crystal, symmetry, system, functional, remark, result, experiment
orthorhombic Li2SrAsH, "Cmcm, orthorhombic", -, r2SCAN meta-GGA, -, Debye temperature from elastic constants 379.7 K, -
trigonal TaW3Se6Te2, "P3m1, trigonal", "Cl substitutional on Se (Cl_Se) (site 6 of 6), 1 out of 18", HSE06+D3(BJ), -, substitution energy 1.4 eV, -
orthorhombic ZrGeSSe3, "Cmc2_1, orthorhombic", "isolated sheet, 1L nanosheet", rVV10, -, cleavage energy 0.4 J m⁻², -
wurtzite CdSe, "P6_3mc, hexagonal", -, r2SCAN meta-GGA, -, unit-cell parameter a 4.343 Å; cell length c 7.083 Å; crystal density 5.492 g/cm³; mean nearest-neighbour (NN) spacing 2.657 Å; separation of the closest pair of atoms 2.657 Å, "a = 4.3, c = 7.01 Å (wurtzite, 300 K), density = 5.6738 g/cm³ (cadmoselite, X-ray density)"
tetragonal WMoAl2, "P4mm, tetragonal", "neutral Mo monovacancy (V_Mo), 32-atom cell, chemical potentials of the pure elements", GGA-PBEsol, -, E_f 3.2 eV, -
Cd2SSe, Pmm2, -, HSE06 hybrid DFT, -, computed largest Eg near the Fermi energy 1.636 eV; computed occupied-unoccupied gap 1.636 eV, -
Ti4Ru, R-3m, "(11-20) surface, 8.8 Å film", r2SCAN+SOC, doubtful: it includes the strain energy of another functional's geometry, surface energy γ 2.2 J m⁻², -
VMoN2, Pmm2, -, N12, doubtful: it includes the strain energy of another functional's geometry, mixing energy relative to MoN and VN in the P-6m2 structure -25.38 meV per atom, -